Calculations on Zr3TiS8 (Amm2) (at 3 GPa) with HSE06 yield a computed minimum direct band gap of 1.365 eV.